DFT results

Within r2SCAN, Ti4AuC2P (P-6m2) is found to have an electrons per atom (filled shells, P 3p) of 3.8 and a band centre from the Fermi level (filled shells, P 3p) of -3.44 eV.

Within r2SCAN+rVV10, C₇H₉N₃O (P2₁/c) is found to have an electrons per atom (filled shells, N 2p) of 3.8 and a band centre from the valence band top (filled shells, N 2p) of -5.86 eV.

Within r2SCAN, Co2Pd2Pt5 (P-1) is found to have an electrons per atom (filled shells, Co 3d) of 7.6, a band centre from the Fermi level (filled shells, Co 3d) of -2.83 eV, an electrons per atom (filled shells, Pd 4d) of 9.3, a band centre from the Fermi level (filled shells, Pd 4d) of -3.01 eV, an electrons per atom (filled shells, Pt 5d) of 9.0 and a band centre from the Fermi level (filled shells, Pt 5d) of -3.41 eV.

Ba₃Cu₂K₂S₁₀Sb₂ (C2/m) was studied in r2SCAN+rVV10, where its electrons per atom (filled shells, Sb 5s) equals 1.7, its band centre from the valence band top (filled shells, Sb 5s) equals -9.18 eV, its electrons per atom (filled shells, Sb 5p) equals 2.7, its electrons per atom (filled shells, S 3p) equals 4.9 and its band centre from the valence band top (filled shells, S 3p) equals -2.91 eV.